Compound  Symmetry  Functional  Remark  Mixing enthalpy with respect to P6222 TiO₂ and P6222 SnO₂ [meV atom⁻¹]
titanium tin oxide Ti₂SnO₆  C222  PBE  doubtful: the cell and its end members may not have kept one structure  -13.23